First-principles data

Calculations on TaNbW2S8 (P1) (-3% biaxial strain in the (100) plane) with r2SCAN+D3(BJ) (remark: doubtful: the average over energy may be far from the value at the Fermi level itself, and can even change the other way) yield a N(E) within ~0.4 eV of EF of 0.401 states/eV per atom.
Calculations on chromium disulfide (Fd-3m, #227) (no spin) with DFT-LDA yield a N(E) within ~0.4 eV of EF of 0.942 states/eV per atom.
With DFT (r2SCAN), we obtain for ordered Ta0.25Nb0.75O2 (Pmmm, #47) a N(E) within ~0.4 eV of EF of 0.428 states/eV per atom.
Calculations on VCoSi (Amm2, #38) (+3% biaxial strain in the (001) plane, other dimensions held) with DFT (PBEsol) yield a N(E) within ~0.4 eV of EF of 1.054 states/eV per atom and a mean in-plane normal stress in the tension-positive convention of 14.33 GPa.
Calculations on PbGeCSi (P3m1, #156) (at 6 GPa) with SCAN yield a N(E) within ~0.4 eV of EF of 0.194 states/eV per atom.
With DFT (PBEsol), we obtain for TaRuS4 (P21/c, #14) a N(E) within ~0.4 eV of EF of 0.479 states/eV per atom.
Calculations on LiAg2Sn (Pm-3m, #221) with LAK (remark: doubtful) yield a N(E) within ~0.4 eV of EF of 0.195 states/eV per atom.
Calculations on NiMn (P4/mmm) (-0.75% uniaxial strain along [001]) with DFT (r2SCAN) (remark: doubtful) yield a N(E) within ~0.4 eV of EF of 0.660 states/eV per atom.
Calculations on Zr3NbO8 (Pmm2, #25) with revPBE (remark: doubtful) yield a N(E) within ~0.4 eV of EF of 0.302 states/eV per atom.
With DFT (PBE), we obtain for TaMoPt4Si6 (Pm, #6) (-1.6% uniaxial strain along [001]) a N(E) within ~0.4 eV of EF of 0.223 states/eV per atom, a strain energy per atom of 3.088 meV atom⁻¹ and a uniaxial tensile stress (negative in compression) of -4.046 GPa.
Calculations on TiNbN2 (P2/m) with LAK yield a N(E) within ~0.4 eV of EF of 0.415 states/eV per atom.
With PW91, we obtain for MoSi2C3 (P3m1, #156) a N(E) within ~0.4 eV of EF of 0.274 states/eV per atom.
With DFT (PBE), we obtain for HfMoTi (Pnma, #62) (at 10 GPa) a N(E) within ~0.4 eV of EF of 0.994 states/eV per atom.
Calculations on ordered TiSnS2.5Te1.5 (Pm, #6) (+2.4% biaxial strain in the (001) plane) with PBE+D3(BJ) yield a N(E) within ~0.4 eV of EF of 0.400 states/eV per atom, a strain energy per atom of 9.006 meV atom⁻¹ and a mean in-plane normal stress in the tension-positive convention of 2.432 GPa.
Calculations on TaSiC2 (P3m1) with DFT (r2SCAN) yield a N(E) within ~0.4 eV of EF of 0.329 states/eV per atom.
As measured, unstrained NiO (rock salt, Fm-3m) has an ordered moment of 2 μB (for Ni). Calculations on nickelous oxide (P4/nmm, #129) (on the lattice of SnO) with vdW-DF2 yield a N(E) within ~0.4 eV of EF of 0.909 states/eV per atom, a spin polarisation near the Fermi level of -62.68 % and a max. atomic spin moment ms of 1.104 μ_B.